Gd3O6Sc (No. 148) by DFT-HSE06 → calculated band gap 5.87 eV
MgNi6Zn6 (No. 71) by DFT-r2SCAN → plasma frequency 4.71 eV, rms Fermi velocity 4.61 ×10⁵ m/s, resistivity times mean free path 10.8 ×10⁻¹⁶ Ω m², lowest plasma frequency 3.81 eV, highest plasma frequency 5.88 eV, resistivity times mean free path along best axis 7.47 ×10⁻¹⁶ Ω m²
K2NaFeH6 (C2/c) by DFT-HSE06 → calculated band gap 3.19 eV
GeS2Sc6Se3 (No. 12) by DFT-r2SCAN → electrons per atom (filled shells, Se 4p) 4.8, band centre from the Fermi level (filled shells, Se 4p) -4.86 eV, electrons per atom (filled shells, S 3p) 4.8, band centre from the Fermi level (filled shells, S 3p) -5.62 eV
IrNbZn2 (No. 59) by DFT-r2SCAN → states at Fermi level with spin-orbit coupling 0.26 per eV per atom, cohesive energy with spin-orbit coupling 4.29 eV/atom
La2O5S2Ti2 (No. 139) by DFT-r2SCAN → field gradient Vzz (La) 5.72 ×10²¹ V/m², field gradient's asymmetry (La) 0.00, quadrupole coupling size (La) 28.5 MHz, highest NQR line (La) 6.11 MHz, field gradient Vzz (Ti) 1.95 ×10²¹ V/m², field gradient's asymmetry (Ti) 0.00
IrLa2Ni3 (No. 166) by DFT-r2SCAN → states at Fermi level with spin-orbit coupling 0.73 per eV per atom, cohesive energy with spin-orbit coupling 5.05 eV/atom
GaMn8Nb3 (No. 160) by DFT-r2SCAN → bulk modulus 88 GPa
La4S8ScY3 (No. 166) by DFT-r2SCAN → electrons per atom (filled shells, La 5d) 2.2, electrons per atom (filled shells, La 4f) 0.2, band centre from the Fermi level (filled shells, La 4f) -2.42 eV, electrons per atom (filled shells, Y 4d) 2.0, electrons per atom (filled shells, Sc 3d) 1.8, band centre from the Fermi level (filled shells, Sc 3d) -3.30 eV
C22H28N2O2S2 (No. 5) by r²SCAN+rVV10 → mean Bader charge (C) 0.15 e, mean Bader charge (H) 0.04 e, mean Bader charge (O) -1.11 e, mean Bader charge (N) -1.06 e, mean Bader charge (S) -0.06 e
Sn2O(SO4) (ditin(II) oxide sulfate) (No. 114) by DFT-r2SCAN → electron density of states mass 5.0 m_e, effective density of conduction states at 300 K 2.8e+20 per cm³, distance to the next conduction band 0.00 eV, hole mass 3.9 m_e, hole density of states mass 4.3 m_e, effective density of valence states at 300 K 2.2e+20 per cm³
MoPd3 (I4/mmm) by DFT-r2SCAN → mean Bader basin volume (Mo) 13.6 Å³, mean Bader basin volume (Pd) 15.2 Å³